[r²SCAN-D4//PBE0-D3(BJ)] gas-phase reaction La(OMe)3 → LaH(OMe)2 + HCHO (remark: not checked against measurements; the saddle lies below the separated products; a lower saddle may have been missed): enthalpy of activation at 298 K (one step) = 208.1 kJ mol⁻¹
[ωB97M(2)//PBE0-D3(BJ)] gas-phase reaction Cr(iPr-amd)3 + H2O → Cr(OH)(iPr-amd)2 + HiPr-amd, iPr-amd: N,N'-diisopropylacetamidinato (remark: not checked against measurements; the saddle lies below the separated products; the barrier from the reactants' complex may be much higher): one-step enthalpic barrier at 298 K, measured from the isolated reactants = 65.2 kJ mol⁻¹
[r²SCAN-D4//PBE0-D3(BJ)] the gas-phase reaction SnCl3(NHiPr) → SnHCl3 + HN=CMe2 (remark: not checked against measurements): enthalpy of activation at 298 K (one step) = 189.3 kJ mol⁻¹
[r²SCAN-D4//ωB97X-D3(BJ)] protolytic elimination of C₂H₆ from Zn(C₂H₅)₂ + CH₃OH to form Zn(C₂H₅)(CH₃O) in the gas phase (remark: the same calculation in ωB97M-V missed its lab check on activation energies): ΔH‡ (298 K, singlet path, vs. separated reactants) = 43.8 kJ mol⁻¹